* K$_2$InScI$_6$ [#146]: PET-OMAD-S (machine-learned potential) formation energy -1.29 eV per atom
* Hf$_4$MnPd$_3$ [#123]: r2SCAN formation energy -0.49 eV per atom
* Rb$_2$AgNbO$_4$ [#121]: r2SCAN formation energy -1.98 eV per atom
* ordered Ti$_{0.8}$Zr$_{0.2}$Fe [#123]: LDA formation energy -0.47 eV per atom
* V2NiAs [P21/m]: PBEsol formation energy -0.30 eV per atom
* Ag$_3$SCl$_2$ [#71]: SevenNet-l3i5 (machine-learned potential) (remark: doubtful: it relaxed to a cell whose proportions differ from the given one's by over 8%) formation energy -0.25 eV per atom
* Cs$_2$ReCl$_6$ [#225]: LDA (remark: doubtful: it includes the strain energy of another functional's geometry) formation energy -1.52 eV per atom
* Pd$_6$Cu [#12]: MACE-MPA-0 (machine-learned potential) formation energy -0.03 eV per atom
* Pd$_5$SnAs$_2$ [#71]: PBEsol formation energy -0.40 eV per atom
* Zr$_2$SiGeO$_8$ [#51]: HSE06 formation energy -2.78 eV per atom
* Pt$_2$CoPdNi$_4$Si$_4$ [#38]: PBEsol formation energy -0.66 eV per atom
* SnZn4Te5 [R-3m]: r2SCAN formation energy -0.25 eV per atom
* Ni$_2$Rh$_2$Al$_5$Si$_3$ [#42]: LDA (remark: doubtful: it includes the strain energy of another functional's geometry) formation energy -0.60 eV per atom
* Mn$_7$Ru [#229]: LDA (remark: doubtful) formation energy 0.20 eV per atom
* BaPbHf$_2$O$_6$ [#225]: MS1 formation energy -3.06 eV per atom
* Ag$_2$ZnSiO$_4$ [#12]: GAM formation energy -1.13 eV per atom